{"formula": "ordered Ga0.25Al0.75P", "sg": "P-43m", "case": "Pt_Ga, chemically ordered alloy", "xc": "r2SCAN with HSE06 band edges", "remark": "a charge may not be stable", "max. stable charge state q [e]": 2}
{"formula": "luzonite Ga3AlAs4", "sg": "P-43m", "case": "Mn on Ga's site, an ordered alloy", "xc": "DD-RSH-CAM", "remark": "a further charge may be stable; this method missed its lab check", "max. stable charge state q [e]": 0.00, "q_min (lowest stable charge state) [e]": -1}
{"formula": "ordered In0.25Al0.75P", "sg": "P-43m", "case": "Ta_i, chemically ordered alloy", "xc": "hybrid DFT (HSE06)", "remark": "a lower state may be missing; a charge may not be stable; this method missed its lab check", "max. stable charge state q [e]": 4, "q_min (lowest stable charge state) [e]": -1}
{"formula": "ordered AlSb0.125As0.875", "sg": "F-43m", "case": "Rh_Al, site 16e of an ordered alloy, neighbours 3×As and 1×Sb, ⟨d⟩ = 2.49 Å", "xc": "DD-RSH-CAM", "remark": "a charge may not be stable", "max. stable charge state q [e]": 2}
{"formula": "ordered In0.5Al0.5P", "sg": "P-4m2", "case": "N_i", "xc": "hybrid DFT (HSE06)", "remark": "a lower state may be missing; this method missed its lab check", "max. stable charge state q [e]": 1, "q_min (lowest stable charge state) [e]": -1}
{"formula": "HfSiO4", "sg": "I41/amd", "case": "interstitial Fe", "xc": "r2SCAN with HSE06 band edges", "remark": "a lower state may be missing; a charge may not be stable; the carriers may be the host's own", "max. stable charge state q [e]": 4}
{"formula": "galena (lead sulfide)", "sg": "Fm-3m", "case": "Au_Pb", "xc": "hybrid DFT (HSE06)", "remark": "this method missed its lab check", "max. stable charge state q [e]": 0.00, "q_min (lowest stable charge state) [e]": -1}
{"formula": "ordered Ga0.5Al0.5Sb", "sg": "P-4m2", "case": "C_Al, chemically ordered alloy", "xc": "r2SCAN+rVV10 with HSE06 band edges", "remark": "this method missed its lab check", "max. stable charge state q [e]": 1}